Simulation summary

Formula & System & Method & Remark & Result \\
\hline
bare, unpassivated (100) TiN & surface Ti atom (bonded to 5 N, and to N of the adsorbate; level with the adsorbate-free surface's top heavy atom) beside intact adsorbed Sn(NMe2)4, coverage 0.86 per nm² & RPBE ΔSCF on r2SCAN+rVV10 geometries & its lab check passed, but had no case like this; its calibration, in a metal, may not carry over; at best metastable, as a reacted form is lower & E$_B$(Ti 2p3/2) (E$_F$ = 0, calibrated to one experimental line) 454.92 eV \\
N on Si's site near the interface of SiO2 on Si0.75Ge0.25(001) strained to Si & 3.8 Å into the Si0.75Ge0.25 from interface 1 & r2SCAN & one site in one model; the same calculation in HSE06 missed its lab check & E(0/-1) − E$_V$, with E$_V$ of Si$_{0.75}$Ge$_{0.25}$ 0.20 eV \\
reaction ZrF* + H* → Zr* + HF* on Al-terminated D023-ZrAl3(110) & - & RPBE//rev-vdW-DF2 & the saddle is only one stage's, and another may be higher; DFT didn't follow the whole path & E$_a$ relative to separately adsorbed reactants 2.55 eV \\
decomposition of *HCOOH to *HCO and *OH on CH$_3$-modified Ru(0001) (CH$_3$ coverage 5.9 nm⁻²) & 1.02 nm² cell & harmonic transition-state theory on optB88-vdW//rev-vdW-DF2 & the same calculation in rev-vdW-DF2 missed its lab check on clean surfaces' barriers; any barrier to entering the layer is left out & log10 of the reactive sticking probability at 300 °C, assuming no blocking by the layer 0.0 \\
mono-I-terminated Si(100)-(2×1) (one I bonded to each dimer atom) & etch step (*Si)2(*SiI)SiI → the surface without it + SiI2(g) (SiI2 leaving, with its neighbour's I), 1.18 nm² cell & HSE06-D3(BJ)//r2SCAN+rVV10 & r2SCAN+rVV10 missed its lab check on barriers; for the first to leave a perfect terrace; includes the strain of a crowded layer; the saddle may be that of another motion & reaction barrier 4.56 eV \\
a-InGaZnO (In:Ga:Zn = 1:3:2) & Ga atom (neighbours O at 1.88, 1.90, 1.98, 1.99 and 2.08 Å; nearest metal Ga at 2.95 Å; 2.54 Å from the defect) at interstitial H (charge +1; as a hydroxyl; nearest metals Ga at 2.5 Å, Ga at 2.5 Å, Ga at 3.3 Å, Zn at 3.4 Å and Ga at 3.5 Å) & r2SCAN & such values missed their lab check; a learned potential made the glass & ⁷¹Ga quadrupole coupling constant (C_Q) -13.1 MHz; electric-field-gradient (EFG) asymmetry η 0.62 \\
a-InGaZnO (In:Ga:Zn = 2:1:2) & O atom (bonded to 2 In and 2 Zn; 3.59 Å from the defect) at an O vacancy holding one H (charge +1; as H on metal; the missing O was bonded to 3 In and 1 Zn; nearest metals In at 1.8 Å, Zn at 2.0 Å, In at 2.2 Å, Ga at 3.5 Å and Zn at 3.7 Å) & LAK on r2SCAN geometries & such values missed their lab check; a learned potential made the glass; includes a lasting rearrangement of the glass & ¹⁷O NMR quadrupolar coupling parameter C_Q 2.08 MHz \\
an N vacancy with added O near the interface of Al2O3 on GaN(0001) & 4.1 Å into the GaN from interface 1, the Ga face, (0001), of GaN against Al2O3 & r2SCAN & one site in one model; not checked against measurements & O binding energy at fixed charge state q = +1 (free-atom reference, positive = bound) 8.24 eV; E$_{bind}$(O) (relative to the isolated atom, ε$_F$ at the VBM of GaN, positive if exothermic) 8.24 eV; energy gain on capture of a neutral O atom from vacuum (Fermi level at the centre of the GaN gap, positive if exothermic) 8.24 eV; binding energy relative to an isolated O atom with the Fermi level at the conduction band minimum of GaN (positive = bound) 8.16 eV \\